formula; theory; remark; Ed (hopping, easiest direction) [eV]
a single Mo adatom on Cu(111) with Ti in a quarter of its top layer; r²SCAN+rVV10 in VASP; "not checked against measurements; the program warned about an electronic state; the added element's arrangement is assumed"; 0.314